Within WC, monoclinic Ag<sub>3</sub>BiSe<sub>4</sub> (silver bismuth selenide) in Pc, no. 7 is found to have a density of states within about 0.4 eV of the Fermi level of 0.605 states/eV per atom. monoclinic Ba<sub>2</sub>Ir<sub>3</sub>Pt intermetallic in C2/c, no. 15 was studied in r2SCAN, where its volume equals 21 Å³ per atom.